Calculated properties

monoclinic ZrO2 (space group P21/c), Ga on Zr's site next to Ge on Zr's site, charge 0, spin 1/2, about C1 symmetry, nucleus: Zr with 7 O at 2.07 to 2.24 Å, 3.89 Å from the atom with the most spin | r2SCAN on HSE06 geometries (remark: a lower, rearranged state exists) | CQ(⁹¹Zr) -31.1 MHz | ∫(ρ↑ − ρ↓) dV over the atom's Voronoi cell 0.000 electrons